Simulation summary

hexagonal ZrNi3(0001) deposited on monoclinic HfSe3(001) was studied in r²SCAN+rVV10 (remark: this method failed a lab check: work of separation), where its work of separation W_sep equals 1.87 J/m^2.

Sn(100) on Ta-ended TaN(0001) (ε-TaN structure) was studied in r²SCAN+rVV10, where its work of separation W_sep equals 3.67 J/m^2, its work of adhesion (capped at twice the metal surface energy) equals 1.19 J/m^2, its Young–Dupré contact angle equals 0 ° and its interlayer distance at the interface equals 2.15 Å.

tetragonal Sr2Nb5O9(001) deposited on cubic FeRh(100) was studied in r²SCAN+rVV10, where its work of separation W_sep equals 2.57 J/m^2, its shortest interatomic distance across the interface equals 1.99 Å and its ΔΦ (Sr2Nb5O9 relative to FeRh) equals -0.51 eV.

Within r²SCAN+rVV10, trigonal HfSe2(0001) deposited on tetragonal MgF2(110) is found to have a work of separation W_sep of 0.24 J/m^2, a shortest interatomic distance across the interface of 2.98 Å and an interface dipole of 0.02 eV.

orthorhombic ZrPtGe(001) deposited on monoclinic Ba3P14(011) was studied in r²SCAN+rVV10 (remark: this method failed a lab check: work of separation), where its work of separation W_sep equals 1.12 J/m^2.

orthorhombic YCuS2(001) deposited on trigonal SnSe2(0001) was studied in r²SCAN+rVV10, where its work of separation W_sep equals 0.33 J/m^2, its shortest interatomic distance across the interface equals 2.38 Å and its interface dipole equals 0.06 eV.

PuBr3-type DyCl3(010) deposited on cubic PbS(111) was studied in r²SCAN+rVV10, where its work of separation W_sep equals 0.16 J/m^2, its shortest interatomic distance across the interface equals 3.47 Å and its interface dipole equals 0.02 eV.

orthorhombic CaAg(010) deposited on tetragonal Pt2Si(101) was studied in r²SCAN+rVV10, where its work of separation W_sep equals 2.28 J/m^2, its shortest interatomic distance across the interface equals 2.65 Å and its ΔΦ (CaAg relative to Pt2Si) equals -2.32 eV.

orthorhombic SrH2(001) deposited on monoclinic Nb2O5(001) was studied in r²SCAN+rVV10, where its work of separation W_sep equals 1.08 J/m^2, its shortest interatomic distance across the interface equals 1.87 Å and its interface dipole equals -1.95 eV.

hexagonal TaB2(0001) deposited on full-Heusler Co2FeAl(111) was studied in r²SCAN+rVV10, where its work of separation W_sep equals 4.93 J/m^2, its shortest interatomic distance across the interface equals 2.28 Å and its ΔΦ (TaB2 relative to Co2FeAl) equals 0.90 eV.

monoclinic TaTe2(20-1) deposited on rhombohedral Sb(0001) was studied in r²SCAN+rVV10, where its work of separation W_sep equals 0.35 J/m^2, its shortest interatomic distance across the interface equals 3.47 Å and its ΔΦ (TaTe2 relative to Sb) equals 0.71 eV.

Pnma Pt3Ge2(100) on I41md NbP(103) was studied in r²SCAN+rVV10, where its work of separation W_sep equals 3.12 J/m^2, its shortest interatomic distance across the interface equals 2.31 Å and its ΔΦ (Pt3Ge2 relative to NbP) equals 0.09 eV.

hexagonal Ti2AlC(0001) deposited on cubic SiGe(110) was studied in r²SCAN+rVV10 (remark: this method failed a lab check: work of separation), where its work of separation W_sep equals 3.95 J/m^2.

cubic Sc2O3(100) deposited on rhombohedral SrZrN2(10-14) was studied in r²SCAN+rVV10, where its work of separation W_sep equals 1.80 J/m^2, its shortest interatomic distance across the interface equals 2.02 Å and its interface dipole equals 0.03 eV.

Within r²SCAN+rVV10, cubic Li2AgSb(110) deposited on cubic KZnF3(110) is found to have a work of separation W_sep of 1.07 J/m^2, a shortest interatomic distance across the interface of 1.77 Å and an interface dipole of 0.35 eV.

Within r²SCAN+rVV10, Pbcn BiVO4(001) on P42/mmc PtS(110) is found to have a work of separation W_sep of 0.67 J/m^2, a shortest interatomic distance across the interface of 2.08 Å and an interface dipole of 0.03 eV.

Within r²SCAN+rVV10, a Ca(001) coating on Mo2C(110) (ζ-Fe2N type) is found to have a work of separation W_sep of 2.37 J/m^2, a work of adhesion (capped at twice the metal surface energy) of 1.10 J/m^2, a Young–Dupré contact angle of 0 ° and an interlayer distance at the interface of 1.84 Å.

tetragonal Ga2AsP(100) [zincblende (110)] deposited on trigonal Er2O2Se(01-11) was studied in r²SCAN+rVV10, where its work of separation W_sep equals 0.78 J/m^2, its shortest interatomic distance across the interface equals 2.03 Å and its interface dipole equals 1.00 eV.

Within r²SCAN+rVV10, orthorhombic CaSnO3(010) deposited on tetragonal SrWO4(001) is found to have a work of separation W_sep of 1.53 J/m^2, a shortest interatomic distance across the interface of 2.21 Å and an interface dipole of 0.46 eV.

Within r²SCAN+rVV10, cubic InAs(110) deposited on orthorhombic LaOS(201) is found to have a work of separation W_sep of 0.72 J/m^2, a shortest interatomic distance across the interface of 2.13 Å and an interface dipole of 0.98 eV.

an Al(111) coating on ZnO(10−10) (wurtzite type) was studied in r²SCAN+rVV10 (remark: this method failed its lab check), where its work of separation W_sep equals 1.58 J/m^2, its work of adhesion (capped at twice the metal surface energy) equals 1.58 J/m^2 and its Young–Dupré contact angle equals 58 °.

Within r²SCAN+rVV10, orthorhombic Si2N2O(110) deposited on tetragonal GeO2(100) is found to have a work of separation W_sep of 1.30 J/m^2, a shortest interatomic distance across the interface of 1.70 Å and an interface dipole of 0.24 eV.

Within r²SCAN+rVV10, hexagonal NbN(10-11) deposited on rhombohedral MgAl2Se4(0001) (remark: this method failed a lab check: work of separation) is found to have a work of separation W_sep of 0.90 J/m^2.

cubic TiCoSb(110) deposited on orthorhombic ScAlN2(010) [wurtzite (10-10)] was studied in r²SCAN+rVV10, where its work of separation W_sep equals 1.97 J/m^2, its shortest interatomic distance across the interface equals 1.94 Å and its interface dipole equals 2.00 eV.

Within r²SCAN+rVV10, hexagonal MoP(0001) deposited on tetragonal ZnGa2Se4(100) (remark: this method failed a lab check: work of separation) is found to have a work of separation W_sep of 2.12 J/m^2.

Within r²SCAN+rVV10, monoclinic HfSe3(001) deposited on cubic Si(110) is found to have a work of separation W_sep of 1.73 J/m^2, a shortest interatomic distance across the interface of 2.24 Å and an interface dipole of -0.01 eV.

face-centered cubic Au(111) deposited on hexagonal CdSe(0001)A was studied in r²SCAN+rVV10 (remark: this method failed a lab check: work of separation), where its work of separation W_sep equals 0.83 J/m^2.

rhombohedral Ba3W2O9(11-20) deposited on orthorhombic InI(010) was studied in r²SCAN+rVV10, where its work of separation W_sep equals 0.46 J/m^2, its shortest interatomic distance across the interface equals 2.38 Å and its interface dipole equals -1.64 eV.

Within r²SCAN+rVV10, an Ag(001) coating on MgSiN2(100) (β-NaFeO2 type) (remark: this method failed its lab check) is found to have a work of separation W_sep of 1.34 J/m^2, a work of adhesion (capped at twice the metal surface energy) of 1.34 J/m^2 and a Young–Dupré contact angle of 88 °.

Im-3m Ta(110) on Cmcm FeAl6(111) was studied in r²SCAN+rVV10, where its work of separation W_sep equals 3.74 J/m^2, its shortest interatomic distance across the interface equals 2.60 Å and its ΔΦ (Ta relative to FeAl6) equals 0.64 eV.

Within r²SCAN+rVV10, cubic BP(110) deposited on hexagonal BeO(11-20) is found to have a work of separation W_sep of 0.29 J/m^2, a shortest interatomic distance across the interface of 2.99 Å and an interface dipole of -0.01 eV.

Within r²SCAN+rVV10, cubic SrS(100) deposited on tetragonal AlInP2(100) [zincblende (110)] is found to have a work of separation W_sep of 0.46 J/m^2, a shortest interatomic distance across the interface of 2.32 Å and an interface dipole of -1.72 eV.